Simulation summary

Within r²SCAN+rVV10, butanal adsorbed on AlN(0001), with NH2 on three in four of the top Al atoms and NH3 on the rest (1.00 nm² cell) (remark: a lower, reacted state exists; the polar slab has an unscreened field) is found to have a minimum interatomic distance between O of the adsorbed molecule and H of the substrate surface of 2.34 angstrom and a total Bader charge of the adsorbed molecule of -0.02 e.
A substitutional iron impurity at the zirconium site (Fe_Zr) in m-ZrO2 (charge +2, spin 3, about C1 symmetry, nucleus: O with 1 Fe at 1.85 Å and 2 Zr at 2.11 Å, 1.85 Å from the atom with the most spin) was studied in HSE, where its p-projected spin magnetization within the atom's PAW sphere equals -0.013 electrons.
A carbon–hydrogen defect pair (C_O–H_i) in baddeleyite-type HfO2 (net charge +3, oxygen site of coordination number 3, defect symmetry C1) was studied in r²SCAN, where its C-H bond distance at the defect site equals 1.080 angstrom and its total magnetic moment (spin contribution) equals 0 μ_B.
HfCl4 on Si(111) terminated by one CH3 group per surface Si atom (molecular adsorption, coverage 0.87 nm⁻²) was studied in RPBE-D3//r²SCAN+rVV10 (remark: not checked against measurements), where its electronic adsorption energy ΔE_ads, exothermic negative equals -0.36 eV.
Within ωB97M-V/SMD//B3LYP-D4 with 12 explicit outer waters and a learned potential's vibrations, the aqueous conversion of [Co(C2H7NO)2(H2O)2]²⁺ (octahedral, quartet, ligand bound by 2 alcohol OH and 2 amine N, protonated at coordinated alcohol O ×2) to [Co(C2H7NO)2(H2O)3]²⁺ (octahedral, quartet, ligand bound by 1 alcohol OH and 2 amine N, protonated at alcohol O and coordinated alcohol O) (balanced by liquid water; ligand, in any protonation state: ethanolamine) (remark: not checked against measurements; unsure by about 10 kJ/mol) is found to have a Gibbs energy change under standard-state conditions at 25 °C of 16.0 kJ/mol.
the decomposition of surface-bound MoBr2 to surface-bound MoBr and bromine adatom on Mo(321) was studied in rev-vdW-DF2 (remark: this method puts whole depositions too far uphill), where its reaction energy at infinite separation of the adsorbed species equals -0.28 eV.
A chromium interstitial defect (Cr_i) in cubic CdS in F-43m, No. 216 was studied in DD-RSH-CAM (remark: a lower state may be missing; this method missed its lab check on levels), where its emission bandwidth at 300 K for hole capture by a center of charge +1 equals 0.43 eV.
Within ωB97M-V//r²SCAN+rVV10, the reaction nPrCOOH → C4H7O2* + H* (by O-H scission, opening one of the surface's Si-N bonds; nPrCOOH = butanoic acid) on a-Si3N4 with an areal density of 4.3 per nm² for NH2 and 4.3 per nm² for NH (cell footprint 1.16 nm²) (remark: r2SCAN+rVV10 missed its lab check on barriers; its edge-sharing tetrahedra may be unusually reactive; one patch of a glass that a learned potential made; the slab has a lower form) is found to have a barrier height measured from the adsorbed state of 0.43 eV and a ΔETS (vs. separated reactants) of -0.65 eV.
Within r²SCAN-D4//ωB97X-D3(BJ), the gas-phase ion-pair formation e⁻ + WOCl4(PMe3) → WOCl4⁻ + PMe3⁺ + e⁻ (remark: not checked against measurements) is found to have a reaction threshold energy from thermochemistry at 0 K of 5.18 eV.
Within transition-state theory on optB88-vdW//r²SCAN+rVV10, the reaction O-H* + HfI4 → O-HfI3* + HI on amorphous Al2O3 with 7.2 OH per nm² (1.11 nm² cell, gas at 10 Pa) (remark: r2SCAN+rVV10 missed its lab check on sticking probabilities; a higher saddle may lie on the way; a lower path may exist; one patch of a glass that a learned potential made; other bonds change too; the slab has a lower form) is found to have a log10 of the back-reaction rate constant in s⁻¹ at 250 °C of 11.7 and a log10 of the fraction of impinging molecules that react at 250 °C of 0.0.
In in place of one Pd atom 1.9 Å below the Pd(100) surface was studied in rev-vdW-DF2, where its height of the indium atom over the uppermost atoms of the pristine surface equals -1.85 angstrom, its In off-centering distance equals 0.08 angstrom, its shortest In–Pd distance equals 2.77 angstrom, its Bader charge on In equals 0.85 e and its largest shift in a host atom's position equals 0.09 angstrom.
polar orthorhombic ZrO2 (space group 29) with cation-site Sc at 18.8% and compensating O vacancies on 4.69% of the O sublattice (fully relaxed (zero stress), one Zr26Sc6O61 SQS realization, single ferroelectric domain, Voigt axes 1 ∥ long lattice vector and 3 ∥ P counted from fluorite) was studied in GGA-PBEsol (remark: not checked against measurements; a more distorted form of the stress-free polar phase is lower), where its second-order elastic constant C44 equals 46 GPa, its second-order elastic constant C55 equals 57 GPa and its second-order elastic constant C66 equals 76 GPa.
A substitutional cadmium impurity at the silicon site (Cd_Si) in 3C-SiC in F-43m, No. 216 was studied in HSE, where its q_max (stable charge states) equals 1 e and its lowest stable defect charge state equals -2 e.
A hydroxyl's O at interstitial H (charge -1; with two electrons trapped on metals) in amorphous 2:2:1 indium-gallium-zinc oxide was studied in LAK on r²SCAN geometries (remark: such values missed their lab check; a learned potential made the glass; some sites may ionize in a larger cell; some sites aren't minima in HSE06; some sites include a lasting rearrangement of the glass; most sites are probably less stable than at charge +1), where its ¹⁷O C_Q magnitude (mean of 32 sites) equals 5.53 MHz, its unsigned ¹⁷O QCC (C_Q), min. over 32 sites equals 2.03 MHz, its maximum magnitude of the ¹⁷O quadrupolar coupling constant C_Q over 32 sites equals 7.55 MHz, its 1σ spread in the magnitude of C_Q(¹⁷O) across 32 sites equals 1.10 MHz, its size of the quadrupole coupling C_Q of ¹⁷O (mean over the 4 sites where it's bonded to 2 In) equals 6.02 MHz and its mean magnitude of the ¹⁷O quadrupolar coupling constant C_Q over the 4 sites coordinated by 2 In and 1 Ga equals 5.89 MHz.
An O atom (bonded to 3 Ga; 2.37 Å from the defect) at an O vacancy (charge +2; the missing O was bonded to 3 Ga; nearest metals Ga at 2.4 Å, Ga at 2.4 Å, Ga at 3.0 Å, Ga at 3.2 Å and Ga at 3.5 Å) in Ga2O3 in the amorphous state was studied in r²SCAN (remark: such values missed their lab check; a learned potential made the glass; includes a lasting rearrangement of the glass), where its C_Q(¹⁷O) equals 5.45 MHz and its asymmetry parameter of the nuclear quadrupole interaction equals 0.85.
Chlorine diffusing interstitially in anatase TiO2 in I4_1/amd, No. 141 (path: the lowest for long-range travel within one plane, charge +1) was studied in r²SCAN (remark: a rival form or path lies close; not checked against measurements), where its diffusion barrier at -1.5% volume change under isotropic (hydrostatic) strain equals 1.180 eV, its diffusion barrier at +1.5% volume change under isotropic (hydrostatic) strain equals 1.024 eV, its migration energy at +2% biaxial strain in the (001) plane equals 1.096 eV, its Em under [100] uniaxial stress at -1% strain (most favourable orientation) equals 1.030 eV and its Em under [100] uniaxial stress at +1% strain (most favourable orientation) equals 1.037 eV.
the gas-phase reaction V(SiH3)Cl3 → VCl3 + SiH3 was studied in ωB97M(2)//PBE0-D3(BJ) (remark: not checked against measurements), where its bond dissociation enthalpy, ΔH_298 equals 158.0 kJ/mol.
gaseous IrO2 (name: iridium dioxide) was studied in ωB97M-V//ωB97X-D3(BJ), where its Ir 6s character of the vertically ionized orbital equals 53 %, its Ir 5d character of the vertically ionized orbital equals 31 %, its O 2p character of the vertically ionized orbital equals 15 % and its root-mean-square radius of the orbital emptied on vertical ionisation equals 1.4 angstrom.
BaRhGe3 in I4mm (r2SCAN structure) was studied in HSE06 + Boltzmann transport with a constant mean free path (remark: not checked against measurements), where its transverse orbital magnetoresistance Δρ/ρ at Bλ = 100 T nm (averaged over three axes) equals 0.86 %, its transverse orbital magnetoresistance Δρ/ρ at Bλ = 1000 T nm (averaged over three axes) equals 26 %, its longitudinal orbital magnetoresistance Δρ/ρ at Bℓ = 100 T nm, averaged over three axes equals 0.27 % and its longitudinal orbital magnetoresistance Δρ/ρ at Bℓ = 1000 T nm, averaged over three axes equals 8.6 %.
Within r²SCAN+rVV10, O_Se in a puckered SnSe single layer without substrate (remark: one charge is never the lowest in HSE06 (negative U); such values missed their lab check) is found to have an acceptor ionization energy (−/0) of 1.49 eV, an acceptor level (−/0) below Ec of -0.11 eV, a vacuum-referenced (0/-1) charge transition level of -3.16 eV, a double acceptor level (2−/−) above Ev of 1.47 eV, a double acceptor level (2−/−) below Ec of -0.08 eV and a vacuum-referenced (-1/-2) charge transition level of -3.18 eV.
Within ωB97M-V//ωB97X-D3(BJ), CrO2I2 → CrOI2 + O (gas phase) (remark: not checked against measurements; unsure, as CCSD(T) disagrees; the double hybrid and the other functionals disagree) is found to have an energy required to break the bond at T = 0 K of 3.54 eV.
HF2⁻ attack on a Si(GeH3)2(OH)-GeH3 cluster representing SiGe with Si–Ge bond rupture in aqueous medium (associative pathway, 3 additional explicit waters, etchant concentration 1 mol/L) was studied in ωB97M-V/SMD//B3LYP-D4 (remark: this method missed its lab check), where its electronic energy of TS4 (H transfer) relative to the separated reactants equals 20.6 kJ/mol and its relative electronic energy of the product complex (separated reactants set to zero) equals -120.4 kJ/mol.
Within GGA-PBEsol, off-center O on Al's site in RhAl in Pm-3m (remark: not checked against measurements) is found to have a formation energy relative to the most stable O site in the extreme Rh-rich limit, where a native defect has zero formation energy of 0.59 eV, a formation energy relative to the most stable O site in the extreme Al-rich limit, where a native defect has zero formation energy of 4.27 eV and a formation energy relative to the most stable O site, at the midpoint of the chemical potential range of 2.43 eV.
the (334)[1-10] symmetrical tilt grain boundary in C11b MoSi2 was studied in GGA-PBEsol (remark: not checked against measurements), where its σGB (grain boundary energy) equals 2.168 J/m^2.
Within r²SCAN+rVV10, polar orthorhombic Hf0.5Zr0.5O2 (space group 29) with cation-site La at 6.25% and compensating O vacancies on 1.56% of the O sublattice ((111)-oriented film at +1% epitaxial strain, biaxial, one Hf15Zr15La2O63 special quasirandom structure, uniform switching in which polar layers become spacers and vice versa) is found to have a mean anion displacement between the two polarization states, relative to the cations of 0.489 angstrom and an effective charge per anion over the polarization reversal path of -1.95 e.
Within r²SCAN, titanium at the coincidence-lattice interface of rhodium (111) with the tantalum-terminated (0001) face of WC-type TaN (A = 1.00 nm² per solute, coincidence lattice of 16:13 surface meshes, azimuthal rotation 13.9°, TaN strained by 1.5% and 1.5%) (remark: not checked against measurements; an idealized interface, with no sites tried inside the TaN; the host has moments that may be an artifact; the conductor would break within itself first) is found to have a free-surface segregation energy of a solute from a substitutional site in bulk Rh to the Rh fracture surface (negative if bound) of -0.31 eV.
Within PBE0-D3(BJ), gaseous InH2(SiH3) is found to have a dipole moment of 0.09 D, an E(HOMO) of -7.37 eV, a calculated HOMO/LUMO gap, ΔEH-L of 5.22 eV, a zero-point vibrational energy (ZPVE) of 92.6 kJ/mol, a standard absolute molar entropy, 298 K of 328 J/(mol K) and a strongest IR band position (harmonic) of 1792 cm-1.
Within ωB97M-V//ωB97X-D3(BJ), the gas-phase dissociative electron attachment e⁻ + tBuOH → CH3C(CH2)(CH3)OH + H⁻ (parent molecule: tert-butanol) (remark: not checked against measurements) is found to have a reaction threshold energy from thermochemistry at 0 K of 3.58 eV.
Within scalar-relativistic r²SCAN, an isolated K⁰–K⁰ atom pair (Φ = V/VC, with VC the bare-nucleus Coulomb repulsion, lowest electronic state found) (remark: not checked against measurements) is found to have a V(r)/[Z₁Z₂e²/(4πε₀r)] at a separation of 0.2 Å of 0.274, a V(r)/[Z₁Z₂e²/(4πε₀r)] at a separation of 0.25 Å of 0.220, a V(r)/[Z₁Z₂e²/(4πε₀r)] at a separation of 0.3 Å of 0.178, a V(r)/[Z₁Z₂e²/(4πε₀r)] at a separation of 0.35 Å of 0.143, a V(r)/[Z₁Z₂e²/(4πε₀r)] at a separation of 0.4 Å of 0.116 and a V(r)/[Z₁Z₂e²/(4πε₀r)] at a separation of 0.45 Å of 0.0963.
Within DFT-LDA, charge-compensated Y-doped tetragonal ZrO2 (P42/nmc) with Y on 6.25% of cation sites and vacancies on 1.56% of O sites (lattice-matched to the polar phase's (111) plane under -1% biaxial strain, own minimum-energy orientation, cation disorder from a single Zr30Y2O63 SQS) (remark: the same calculation in r2SCAN+rVV10 missed its lab check) is found to have a ⟨ε^S⟩, static relative permittivity of 35.6, a zero-frequency out-of-plane permittivity, strain-clamped, with the fourfold axis roughly 55° from the film normal of 38.0, a smallest eigenvalue of the static εr tensor at zero strain change of 23.3, an intermediate principal static dielectric constant at constant strain of 36.6 and a largest principal static relative permittivity ε^S of 46.8.
gaseous CoMe(CO)2⁺ (doublet, cation of: dicarbonyl(methyl)cobalt) was studied in ωB97M-V//ωB97X-D3(BJ) (remark: a ground state's spin is unsure), where its quartet-state electronic energy with respect to the doublet state equals 0.04 eV.
Within ωB97M-V//ωB97X-D3(BJ), the gas-phase dissociation GeCl3(OMe)⁻ → GeCl3 + OCH3⁻ (remark: not checked against measurements) is found to have an energy change on dissociation at 0 K of 3.74 eV.